{"formula": "F at the Σ11(113)[11̄0] STGB in bcc Mo", "case": "1.01 solute atoms per nm²", "xc": "r2SCAN", "remark": "this method missed its lab check", "segregation energy at the most stable site, relative to the most stable site in bulk Mo (negative = bound) [eV]": -2.75}